First-principles data

Formula  System  Method  Remark  Position of the vertical -1 → -2 level above the top of the valence band of Si₀.₂₅Ge₀.₇₅ [eV]  Franck-Condon relaxation energy in charge state -2 after the vertical transition from -1 [eV]  Position of the vertical -2 → -1 level above the top of the valence band of Si₀.₂₅Ge₀.₇₅ [eV]  Franck-Condon relaxation energy in charge state -1 after the vertical transition from -2 [eV]  Configuration-coordinate difference ΔQ between the -1 and -2 charge states [amu^½ Å]
vacancy on the Ge site near the interface of SiO₂ and relaxed Si₀.₂₅Ge₀.₇₅ (001)  Si₀.₂₅Ge₀.₇₅ side of interface 2, d = 2.1 Å, NN = 2 Ge + 2 Si  HSE06  one site in one model; the carrier is trapped on other atoms nearby; not converged with the cell's size; this method missed its lab check  0.77  0.23  0.37  0.17  3.3